HSE run on LaCoGa5 (#123) finished: calculated band gap = 0.0 eV
HSE run on Ti2AlRh (#123) finished: calculated band gap = 0.0 eV